[r2SCAN+rVV10] a single Au adatom on monolayer 1T-SnS2 (remark: may depend on the cell and k-mesh): shortest interatomic distance to S at the equilibrium adsorption site (lowest in energy) = 2.28 Å, Δz from the clean surface's topmost atom, at the most stable binding site = 0.52 Å, Bader charge at the lowest-energy site = 0.08 e, magnitude of the adatom's Hirshfeld magnetic moment (spin only) at the lowest-energy site = 0.00 Bohr magnetons